Calculated properties

1. diamond-cubic Ge, vacancy-bismuth pair (V$_{Ge}$–Bi$_{Ge}$), at the measured lattice, charge -2, spin 1/2, about Cs symmetry, nucleus: Ge with 4 Ge at 2.46 to 2.52 Å, 2.52 Å from the atom with the most spin, mean of 2 alike: DFT-HSE06 (remark: probably depends on the cell's size; sensitive to the k-mesh; the isotropic part lacks core polarization) a$_{iso}$(⁷³Ge) -17.0 MHz, b(⁷³Ge) (hyperfine tensor with A∥ = a + 2b) -3.07 MHz
2. thermal atomic layer deposition of iridium on the Ir(111) surface from Ir(Me-amd)(CO)$_2$ and Si$_2$H$_6$, doses: 10 Pa for 2 s then 100 Pa for 10 s, with 5 s purges, Me-amd: N,N'-dimethylacetamidinate: a mean-field microkinetic model on optB88-vdW//rev-vdW-DF2 (worse than guessing on published processes) (remark: this model missed its lab check; the model has no sink for the precursor's carbon, so any that stays limits growth; no growth of Ir, with solid Si3N4 favoured; that may be false, as this functional puts deposition too far uphill; not yet steady) net growth per cycle (GPC) of Ir at 100 °C 0.052 atoms/nm²
3. a Ge dangling bond (backed by three Ge) near the interface of GeO2 on Ge(001), 0.9 Å into the Ge from interface 1, total charge 0, reaction: Ge-Cl + H2O → Ge-OH + HCl: r2SCAN + harmonic transition-state theory (remark: one path at one site in one model; only H's modes are counted, with one too many at the saddle; no tunnelling; not checked against measurements) forward H/D kinetic isotope effect at 125 °C 2.9, forward H/D kinetic isotope effect at 400 °C 1.8
4. reaction Sc(Me-amd)Cp2* → ScCp2* + Me-amd* on Al/Sc-terminated Al3Sc(111) precovered with 2.0 Me-amd per nm², 2.03 nm² cell, Me-amd: N,N'-dimethylacetamidinate: harmonic transition-state theory on optB88-vdW//rev-vdW-DF2 (remark: the same calculation in rev-vdW-DF2 missed its lab check on clean surfaces' barriers; may be too fast, as any rise to the separated fragments isn't counted) log10 k$_{fwd}$ (s⁻¹) at 200 °C -16.9, log10 k$_{fwd}$ (s⁻¹) at 300 °C -12.3, log10 k$_{fwd}$ (s⁻¹) at 400 °C -9.1, log10 of the unblocked reaction probability per gas-surface encounter at 300 °C (no blocking by the layer) -21.8
5. (Zn, Hf) co-doped layered hexagonal AlN with 16.7% Zn and 16.7% Hf on the cation sites, layers held flat, epitaxially strained to the (0001) plane of the wurtzite phase at 0% biaxial strain, single Al$_{32}$Zn$_8$Hf$_8$N$_{48}$ SQS: r2SCAN+rVV10 effective coordination number around N 3.4, average first-shell bond length of N 1.877 Å
6. bare W(100), one impact of a neutral 25 eV He atom, incident along the normal, on a line that passes 1.86 Å from W at the top and 1.99 Å from W at the top, slab at 0 K, at the moment of the greatest force on the projectile: r2SCAN molecular dynamics (remark: one trajectory, not a mean) net force on the projectile 83.2 eV/Å, internuclear distance between the projectile and the closest W atom 1.04 Å, depth of the incident particle beneath the highest host atom (negative when above) 3.91 Å, instantaneous projectile kinetic energy 0.72 eV
7. Si (No. 194), hexagonal-diamond structure, in tension along [2-1-10], other stresses relaxed: DFT-PBEsol (remark: the same calculation in r2SCAN missed its lab check) ideal strength in tension (first peak of the true stress vs. strain curve) 17.8 GPa
8. α-cristobalite SiO$_2$(101) with a single-silanol surface concentration of 4.9 × 10¹⁴ cm⁻², reaction O-Mg(C5H5)* + H2O2 → O-Mg(OOH)* + CpH (co-reactant's ligand exchange; following O-H* + MgCp2 → O-Mg(C5H5)* + CpH; the grafted Mg is bonded to one O and one OH of the surface), computational cell spanning 1.63 nm^2: r2SCAN+rVV10 saddle-point distance R(H···C) of the bond formed in the reaction 1.34 Å, saddle-point distance R(Mg···O) of the bond formed in the reaction 2.01 Å, TS bond length of the scissile O-H bond 1.31 Å, Mg-C distance at the transition state (a bond that the reaction breaks, shortest of 5) 2.37 Å, Mg-C distance at the transition state (a bond that the reaction breaks, longest of 5) 3.08 Å, saddle-point imaginary-mode frequency (lower bound) 767 cm⁻¹
9. 4H-SiC, pair made of a carbon vacancy and silicon-site vanadium, C(h) and Si(h) sites, total moment 0 μB at q = -1 and 1 μB at q = -2, metastable geometry at q = -2: HISS mass-weighted lattice relaxation ΔQ between the -1 and -2 charge states 0.95 amu^½ Å, max. atomic displacement, -1/-2 0.10 Å
10. Sb$_2$Te$_3$, Te primary knock-on atom (PKA), tetradymite structure, PKA bonded to 6 Sb, 140-atom supercell at 0 K, r2SCAN+rVV10 lattice constants, recoil direction [0.09 0.91 -1 -0.23], 41° off the nearest bond direction, impact parameter 0.9 Å to the Te atom 4.3 Å ahead, single trajectory at a PKA energy of 17.2 eV: RPBE on r2SCAN geometries (remark: not checked against measurements) total formation energy of the relaxed residual defects 3.39 eV
11. baddeleyite (ZrO$_2$), niobium-chlorine pair (Nb$_{Zr}$–Cl$_{O}$), charge -1, spin 1/2, on the O site with 3 Zr at a mean 2.09 Å, about C1 symmetry, nucleus: Nb with 6 O at 2.12 to 2.34 Å and 1 Cl at 2.39 Å, part of the defect and with the most spin: r2SCAN on HSE06 geometries (remark: not checked against measurements) nuclear quadrupole coupling constant for niobium-93 35.3 MHz
12. α-PbO$_2$ form of TiO$_2$ co-doped on the Ti sublattice with 1 Lu and 1 Ta per 16 formula units, most stable configuration found, fully relaxed cell, P1 symmetry: HSE06 on r2SCAN+rVV10 geometries (remark: not checked against measurements; the α-PbO2-type cell's phonons weren't tested; 4f levels left out) calculated band-gap energy 4.34 eV